First-principles data

3C-Ag
functional: r²SCAN
D(E) averaged from about 0.2 eV below to about 0.2 eV above EF: 0.258 states/eV per atom
average Fermi velocity: 14.68 10⁵ m/s
arithmetic mean of the Voigt and Reuss shear moduli: 29.77 GPa
polycrystalline Young's modulus (Hill): 81.58 GPa
elastic modulus C11: 125.7 GPa
elastic modulus C12: 94.04 GPa
experiment: shear modulus = 30.3 GPa (fcc), Young's modulus = 82.7 GPa (fcc), C11 = 123 GPa, C12 = 93.4 GPa (single crystal, 293 K)